First-principles data

| Crystal | Space group | Case | Functional | Remark | Result |
|---|---|---|---|---|---|
| ordered Cd0.75Hg0.25S | P-43m | point defect Cu_{Cd}, 1-in-12 replacement | hybrid DFT (HSE06) | - | theoretical largest E_g near the Fermi energy 1.427 eV; theoretical energy separation between the highest filled and lowest empty states 0.000 eV |
| Ge2Si3C3 | Amm2 | neutral Si-on-C antisite (site 2 of 2), 32-atom cell | DFT-PBEsol | - | average outward movement of the atoms coordinating the defect site 0.263 angstrom; largest displacement magnitude among host-lattice atoms 0.272 angstrom |
| MgSnP | R-3m | (0001) face, 9.1 Å thick film | rVV10 | - | electron affinity 3.23 eV |
| Sc4CoSb | C2/c | point defect Sb_{Sc} (q = 0) (13-fold site), relative to the pure elements, supercell of 24 atoms | r2SCAN+SOC | doubtful: it includes the strain energy of another functional's geometry | formation energy -2.00 eV |